First-principles data

Within ωB97M-V/SMD//B3LYP-D4, the aqueous cleavage of the Si-Cl bond of Si(SiH3)3-Cl (a cluster model of silicon after a halogen's etch) by OH⁻ (6 further explicit waters, etchant at 1 mol/L, direct path with no adduct) (remark: this method missed its lab check; no saddle was found, so a constrained structure stands in for it) is found to have an electronic energy of the transition state relative to the separated reactants, Si-O forms, Si-Cl breaks and H transfer of -24.3 kJ/mol.